Calculated properties

K5LiIn2NHS5 (space group Cc)
functional: derived from HSE06, and from the study of self-trapping (r2SCAN+rVV10, with the carrier's self-interaction removed), with any spin-orbit correction
calculated band gap, with any spin-orbit shift, less the depth of the self-trapped hole's level: 1.57 eV

CsOH (space group No. 36)
functional: derived from HSE06, and from the study of self-trapping (r2SCAN, with the carrier's self-interaction removed), with any spin-orbit correction
calculated band gap, with any spin-orbit shift, less the depth of the self-trapped hole's level: 2.29 eV

La2BeO4 (space group No. 62)
functional: derived from HSE06, and from the study of self-trapping (r2SCAN, with the carrier's self-interaction removed), with any spin-orbit correction
calculated band gap, with any spin-orbit shift, less the depth of the self-trapped hole's level: 3.53 eV

Na3ErI6 (space group C2)
functional: derived from HSE06, and from the study of self-trapping (r2SCAN+rVV10, with the carrier's self-interaction removed), with any spin-orbit correction
remark: 4f levels left out
calculated band gap, with any spin-orbit shift, less the depth of the self-trapped hole's level: 2.47 eV

K3AgMg4(AsO4)2(PO4)2·4H2O (space group No. 1)
functional: derived from HSE06, and from the study of self-trapping (r2SCAN, with the carrier's self-interaction removed), with any spin-orbit correction
calculated band gap, with any spin-orbit shift, less the depth of the self-trapped hole's level: 1.98 eV

zeta-Nb2O5
functional: derived from HSE06, and from the study of self-trapping (r2SCAN, with the carrier's self-interaction removed), with any spin-orbit correction
calculated band gap, with any spin-orbit shift, less the depth of the self-trapped hole's level: 2.63 eV

Rb2KGaO(O2)2 (space group P-1)
functional: derived from HSE06, and from the study of self-trapping (r2SCAN, with the carrier's self-interaction removed), with any spin-orbit correction
calculated band gap, with any spin-orbit shift, less the depth of the self-trapped hole's level: 1.91 eV

CsRb(SH)(SeH) (space group No. 6)
functional: derived from HSE06, and from the study of self-trapping (r2SCAN+rVV10, with the carrier's self-interaction removed), with any spin-orbit correction
calculated band gap, with any spin-orbit shift, less the depth of the self-trapped hole's level: 1.53 eV

Sm4(HO2)(SeO4)4(OH)3 (space group P1)
functional: derived from HSE06, and from the study of self-trapping (r2SCAN+rVV10, with the carrier's self-interaction removed), with any spin-orbit correction
remark: 4f levels left out
calculated band gap, with any spin-orbit shift, less the depth of the self-trapped hole's level: 1.54 eV

Zn4GaAl5S12 (space group P1)
functional: derived from HSE06, and from the study of self-trapping (r2SCAN, with the carrier's self-interaction removed), with any spin-orbit correction
calculated band gap, with any spin-orbit shift, less the depth of the self-trapped hole's level: 1.73 eV

K4Zn2OS3 (space group No. 8)
functional: derived from HSE06, and from the study of self-trapping (r2SCAN, with the carrier's self-interaction removed), with any spin-orbit correction
calculated band gap, with any spin-orbit shift, less the depth of the self-trapped hole's level: 2.11 eV

InPF6 (space group No. 148)
functional: derived from HSE06, and from the study of self-trapping (r2SCAN, with the carrier's self-interaction removed), with any spin-orbit correction
calculated band gap, with any spin-orbit shift, less the depth of the self-trapped hole's level: 1.58 eV